| compound | space group | theory | remark | E_mix (ref. SrCaF4 and SrMgF4, both P4/mmm) [meV atom⁻¹] |
|---|---|---|---|---|
| Sr2CaMgF8 | I4/mmm | r2SCAN | doubtful: it includes the strain energy of another functional's geometry | 4.148 |